Computed values

| Crystal | Space group | System | Method | Remark | Result |
|---|---|---|---|---|---|
| NaCl-type thorium monophosphide | - | - | PBEsol with spin–orbit coupling | - | plasma frequency ω<sub>p</sub> 5.6 eV; v<sub>F</sub>,rms 0.65 ×10⁶ m/s; ω<sub>log</sub> 16 meV; Allen–Dynes root-mean-square phonon frequency ω<sub>2</sub> 22 meV; Eliashberg function moment 2∫ω α²F(ω) dω 150 meV²; phonon energy at which the cumulative electron-phonon coupling λ(ω) reaches half its total 13 meV |
| WInYO<sub>6</sub> | P4<sub>2</sub>nm, No. 102 | - | r²SCAN | - | dimensionless Fröhlich hole–phonon coupling constant 3.80; h⁺ polaron binding energy 300 meV; polaron effective mass m<sub>p</sub>* (holes) 5.8 m_0; average LO phonon energy 75 meV |
| Mo<sub>2</sub>TiSr<sub>3</sub>O<sub>9</sub> | C2, No. 5 | - | r2SCAN+U and PBEsol+U | - | maximum thickness-shear electromechanical coupling coefficient k² 0.7 %; maximum effective transverse piezoelectric coefficient e<sub>31</sub>,f 0.26 C/m²; maximum energy harvesting figure of merit 0.19 GPa |
| ZnCu<sub>2</sub>GeSe<sub>2</sub>S<sub>2</sub> | Fmm2, No. 42 | negative charge carriers (e⁻) | HSE06 with spin–orbit coupling | - | thermopower at 300 K for a doping level of 1e+18 cm⁻³ -266 uV/K; thermopower at 300 K for a doping level of 1e+19 cm⁻³ -110 uV/K; thermopower at 300 K for a doping level of 1e+20 cm⁻³ -62 uV/K |
| melilite-type MgSr<sub>2</sub>Ge<sub>2</sub>O<sub>7</sub> | - | hole carriers | HSE06 with spin–orbit coupling | The holes are so heavy that they may hop rather than move in bands, which the calculation assumes | thermopower at 300 K for a doping level of 1e+18 cm⁻³ 826 uV/K; thermopower at 300 K for a doping level of 1e+19 cm⁻³ 628 uV/K; thermopower at 300 K for a doping level of 1e+20 cm⁻³ 430 uV/K; thermopower at 300 K for a doping level of 1e+21 cm⁻³ 236 uV/K |
| ordered CuInSe<sub>0.5</sub>S<sub>1.5</sub> | C2, No. 5 | - | r2SCAN with spin–orbit coupling | The undoped crystal's own electrons and holes change the coefficient by 10 μV/K or more up to 10¹⁹ per cm³ at 600 K and up to 10²⁰ at 900 K, and the second set's often at heavier doping and lower temperature too. Those values, of which some even have their sign reversed, hang on the gap, and on giving electrons and holes the same relaxation time. r2SCAN usually makes a gap too narrow. HSE06 gives these bands a gap of 1.09 eV | electrical conductivity per relaxation time σ/τ of the undoped material at 300 K 0.0065 ×10¹⁸ per Ω m s; electrical conductivity per relaxation time σ/τ of the undoped material at 600 K 0.29 ×10¹⁸ per Ω m s; electrical conductivity per relaxation time σ/τ of the undoped material at 900 K 1.2 ×10¹⁸ per Ω m s |
| SnIn<sub>2</sub>ZnO<sub>6</sub> | R3, No. 146 | - | r²SCAN | - | position of the strongest infrared absorption band 441 cm-1; band strength A of the most intense IR absorption 2435 km/mol; total IR intensity 6690 km/mol; maximum polar LO phonon wavenumber 651 cm-1 |
| PrCo2B2 | I4/mmm | - | r²SCAN | - | resistivity ρ at 300 K 18 μΩ cm |
| Al<sub>2</sub>Zn<sub>3</sub>Se<sub>6</sub> | R3, No. 146 | negative charge carriers (e⁻) | r2SCAN with spin–orbit coupling | - | largest ratio of power factor to scattering time at 300 K 1.7 ×10¹⁰ W/(m K² s); largest ratio of power factor to scattering time at 600 K 5.7 ×10¹⁰ W/(m K² s); largest ratio of power factor to scattering time at 900 K 18 ×10¹⁰ W/(m K² s) |
| Zn<sub>2</sub>CaAs<sub>2</sub> | P-3m1, No. 164 | - | r²SCAN | - | conduction band edge slope dE_c/dT at 300 K with fixed lattice parameters -0.12 meV/K; conduction band edge shift due to zero-point motion in a fixed cell -23 meV; fixed-lattice ΔE<sub>CBM</sub>(300 K) -50 meV |
| colquiriite-type LiSAF | - | - | r²SCAN | - | specific isochoric heat capacity c<sub>v</sub> at T = 298 K 0.770 J/(g K) |
| C12H16AgBF4N4O2 | P-4 | - | r2SCAN and r2SCAN+rVV10 | - | ε<sub>s</sub> 4 |
| zinc-blende gallium nitride | F-43m, No. 216 | - | r²SCAN | signs depend on the cell's orientation | piezoelectric modulus e<sub>14</sub> 0.36 C/m² |
| Ca2GaTaO6 | P21/c | at 300 K | r²SCAN | - | upper cut-off frequency enclosing 50% of the integrated spectral thermal conductivity κ(ω) 78 cm-1; upper cut-off frequency enclosing 90% of the integrated spectral thermal conductivity κ(ω) 250 cm-1 |
| ErHCl | R-3m, No. 166 | - | HSE06 | - | intrinsic electron or hole concentration at 300 K 4.4e+20 cm^-3; intrinsic electron or hole concentration at 600 K 4.7e+20 cm^-3; intrinsic electron or hole concentration at 900 K 5.1e+20 cm^-3 |
| zirconium thallium carbide | P6<sub>3</sub>/mmc, No. 194 | - | HSE06 with spin–orbit coupling | - | Seebeck coefficient S<sub>a</sub> of the undoped material at 300 K 6 uV/K; Seebeck coefficient S<sub>a</sub> of the undoped material at 600 K 10 uV/K; Seebeck coefficient S<sub>a</sub> of the undoped material at 900 K 14 uV/K; thermoelectric power of the undoped crystal parallel to the c axis at 300 K 13 uV/K; thermoelectric power of the undoped crystal parallel to the c axis at 600 K 5 uV/K; thermoelectric power of the undoped crystal parallel to the c axis at 900 K -5 uV/K |
| SrAg2V4O12 | P4/nbm | electrons | HSE06 with spin–orbit coupling | The electrons are so heavy that they may hop rather than move in bands, which the calculation assumes | thermopower at 600 K for a doping level of 1e+18 cm⁻³ -799 uV/K; thermopower at 600 K for a doping level of 1e+19 cm⁻³ -601 uV/K; thermopower at 600 K for a doping level of 1e+20 cm⁻³ -402 uV/K; thermopower at 600 K for a doping level of 1e+21 cm⁻³ -203 uV/K |
| AlLa<sub>2</sub>N<sub>3</sub> | C2/c, No. 15 | - | r²SCAN | - | lattice vibrational free energy at 50 K 60 meV atom⁻¹; lattice vibrational free energy at 100 K 58 meV atom⁻¹; lattice vibrational free energy at 200 K 47 meV atom⁻¹; lattice vibrational free energy at 298 K 28 meV atom⁻¹; lattice vibrational free energy at 600 K -68 meV atom⁻¹; lattice vibrational free energy at 1000 K -252 meV atom⁻¹ |
| Ti4CN3 | Pm-3m | - | r²SCAN | - | mean CLTE (1000 K) 9.3 ×10⁻⁶ K⁻¹; mean CLTE (1300 K) 9.5 ×10⁻⁶ K⁻¹ |
| Y3O2F5 | Pnma | at 300 K | r²SCAN | - | lattice thermal conductivity κ<sub>L</sub> of an individual 100 nm crystallite along the a axis 3.2 W/(m·K); lattice thermal conductivity κ<sub>L</sub> of an individual 100 nm crystallite along the b axis 1.7 W/(m·K); lattice thermal conductivity along the c axis within a single 100 nm grain 2.4 W/(m·K) |
| WCa<sub>2</sub>SrN<sub>4</sub> | Pmn2<sub>1</sub>, No. 31 | 600 K | r²SCAN | - | phonon frequency at 50% of cumulative κ<sub>lat</sub> (grain size 100 nm) 61 cm-1; phonon frequency at 90% of cumulative κ<sub>lat</sub> (grain size 100 nm) 178 cm-1 |
| Cr<sub>3</sub>TlS<sub>5</sub> | C2/m, No. 12 | - | r²SCAN | - | rms displacement of Tl along the a axis at 298 K 0.219 Å; root mean square displacement (RMSD) of Tl along the crystallographic b axis at 298 K 0.154 Å; root mean square atomic displacement (Tl, ∥ c, 298 K) 0.169 Å; rms displacement of Cr along the a axis at 298 K 0.082 Å; root mean square displacement (RMSD) of Cr along the crystallographic b axis at 298 K 0.072 Å; root mean square atomic displacement (Cr, ∥ c, 298 K) 0.079 Å |
| C<sub>4</sub>H<sub>14</sub>N<sub>2</sub>O<sub>10</sub>Te<sub>2</sub>V<sub>2</sub> | P-1, No. 2 | - | r2SCAN+U+rVV10 | without LO-TO splitting | maximum zone-center phonon frequency (no LO-TO splitting) 3361 cm-1 |
| HfCuYS<sub>4</sub> | Imma, No. 74 | hole carriers | r2SCAN with spin–orbit coupling | The undoped crystal's own electrons and holes change the coefficient by 10 μV/K or more up to 10¹⁹ per cm³ at 600 K and up to 10²⁰ at 900 K, and the second set's often at heavier doping and lower temperature too. Those values, of which some even have their sign reversed, hang on the gap, and on giving electrons and holes the same relaxation time. r2SCAN usually makes a gap too narrow. HSE06 gives these bands a gap of 0.99 eV | thermopower at 600 K for a doping level of 1e+18 cm⁻³ -21 uV/K; thermopower at 600 K for a doping level of 1e+19 cm⁻³ 320 uV/K; thermopower at 600 K for a doping level of 1e+20 cm⁻³ 219 uV/K; thermopower at 600 K for a doping level of 1e+21 cm⁻³ 105 uV/K |